DFT results

[hybrid DFT (HSE06)] ordered K2LiAl0.5Ga0.5P2 in I222, P = 4 GPa (remark: doubtful): average electron effective mass = 0.73 m_e
[OFR2] CaZnGa3 in I-4m2: E_form = -0.41 eV atom⁻¹
[DFT (r2SCAN)] ordered WS1.5Te0.5, 2D sheet: unit-cell parameter a = 3.274 Å, b-axis length = 5.632 Å, mean nearest-neighbour distance = 2.458 Å, geometric thickness (center to center of the outermost atoms) = 3.493 Å
[PET-OMat-S (machine-learned potential)] ordered GaP0.8Sb0.2 in R3m: volume = 22.5 Å³/atom
[SevenNet-l3i5 (machine-learned potential)] Y3FeGa5 in P-62m (remark: without LO-TO splitting): top zone-centre optical mode = 174 cm^-1
[EAM (force field)] PtAu3Pd3Al in C2/c: Voigt–Reuss–Hill shear modulus = 39.11 GPa, polycrystalline Young's modulus (Hill) = 108.1 GPa, Hill-averaged Poisson ratio = 0.382, vL (polycrystal) = 3.701 km/s, transverse sound velocity vt of the polycrystalline aggregate = 1.617 km/s, elastic Debye temperature θD = 217.1 K
[MACE-MPA-0 (machine-learned potential)] La3HgO in Pm-3m (remark: without LO-TO splitting): top zone-centre optical mode = 225 cm^-1
[SCAN0] C11H20N2O3 in P1, P = 2 GPa: calculated direct gap Eg,dir = 7.510 eV
[hybrid DFT (HSE06)] ScAgCu4 in F-43m: calculated energy gap = 0.00 eV
[hybrid DFT (HSE06)] ordered Pb2SnSe2.5Te0.5 in P3m1: calculated energy gap = 0.34 eV
[AM05] Co3Ge2S2 in R-3m, +2.25% shear strain between [0001] and [1-100]: mean density of states in a window of roughly ±0.2 eV centred on EF = 0.688 states/eV per atom, spin polarization near the Fermi level = 2.38 %, largest local spin magnetic moment μ_spin = 0.034 μB
[DFT (PBEsol)] Mo3S4 in R-3, -1.5% uniaxial strain along [1-100]: calculated energy gap = 0.00 eV; vs observed: unstrained Mo3S4 (Mo6PbS8 type, R-3): band gap = 0 eV (a metal, no gap)
[MS0] Rb2KAu3Bi2 in R-3m: hole eff. mass (directional harmonic avg.) = 0.414 m_e
[TM] Hf3WS6Se2 in C2/m: mean density of states in a window of roughly ±0.4 eV centred on EF = 0.350 states/eV per atom
[EAM (force field)] Mo3Co4Ni5 in P4/mmm, -1.5% [110] uniaxial strain (remark: doubtful): volume = 12.0 Å³/atom
[DFT (PBEsol)] Pb2ScBiO6 in R-3, +0.75% uniaxial strain along [0001] (remark: doubtful): hole eff. mass (directional harmonic avg.) = 1.634 m_e
[rev-vdW-DF2] W3Au in Pm-3n, +0.8% [111] uniaxial strain (remark: doubtful): mean density of states in a window of roughly ±0.2 eV centred on EF = 0.638 states/eV per atom
[PET-MAD-S 1.6 (machine-learned potential)] MgSn2P2 in R-3m: C44 = 30.87 GPa, Hill-averaged Poisson ratio = 0.221, vL (polycrystal) = 4.139 km/s, transverse sound velocity vt of the polycrystalline aggregate = 2.477 km/s, elastic Debye temperature θD = 288.8 K
[DFT (r2SCAN)] Ga2TaSbO8 in Cmmm: average electron effective mass = 0.62 m_e
[PET-OMat-S (machine-learned potential)] MgPb3S4 in C2/m, biaxially strained by -1% in the (001) plane: E(ε) − E(0) = 1.491 meV/atom, mean biaxial stress (tension positive) = -0.969 GPa
[hybrid DFT (HSE06)] TiZr2C2 in Immm: volume = 14.2 Å³/atom
[rVV10] ordered In0.25Al0.625Ga0.125Te0.5S0.5 in Cm: volume = 27.9 Å³/atom
[DFT (PBEsol)] CZGeS in Ama2, biaxially strained by -2% in the (001) plane: volume = 18.0 Å³/atom
[v2-sregTM] BaCu2P2 in I4/mmm: mean density of states in a window of roughly ±0.2 eV centred on EF = 0.508 states/eV per atom